DFT (PBEsol) gives Sc<sub>3</sub>AlN<sub>4</sub> (P2<sub>1</sub>/m) (-2.4% biaxial strain in the (001) plane) an atomic volume of 10.1 Å³ per atom.
PBE+D3(BJ) predicts that NbPtSe<sub>2</sub>Te<sub>2</sub> (P2/m) (at 1 GPa) has a cell parameter a of 5.688 angstrom, a lattice parameter b of 3.668 angstrom, a lattice parameter c of 6.734 angstrom, a mass per unit volume of 8.293 g/cm³, an average nearest-neighbor distance of 2.629 angstrom and a shortest Te–neighbor distance in the first coordination shell of 2.687 angstrom.
PET-MAD-S 1.6 (machine-learned potential) gives Al7P2As5 (R3m) a compression modulus of 71 GPa.
PET-OMAD-S (machine-learned potential) gives W<sub>3</sub>VGeSi<sub>7</sub> (I4mm) a compression modulus of 202 GPa.
PBE+D3(BJ) predicts that WMoS<sub>2</sub>Se<sub>2</sub> (P-6m2) (+1% uniaxial strain along [1-100]) (remark: doubtful) has a mean electronic dielectric constant ε<sub>∞</sub> of 13.08.
DFT-LDA gives MgZn2SeTe2 (Cm) a directional harmonic mean hole mass ⟨1/m<sub>h</sub>*⟩⁻¹ of 0.272 m_e.
DFT (PBEsol) gives IrCu<sub>2</sub> (P-3m1) (-3% biaxial strain in the (0001) plane) (remark: doubtful) a mean magnitude of the group velocity on the Fermi surface of 5.235 10⁵ m/s and a mean in-plane stress (negative in compression) of -18.59 GPa.
PET-OMAD-S (machine-learned potential) gives Mg2CuZnS4 (P4mm) an elastic tensor component C<sub>44</sub> of 44.68 GPa, a Hill-averaged Poisson ratio of 0.273, a longitudinal wave speed c<sub>L</sub> in a polycrystal of 6.219 km/s, a v<sub>t</sub> (polycrystal) of 3.476 km/s and a Debye temperature derived from elastic moduli of 455.8 K.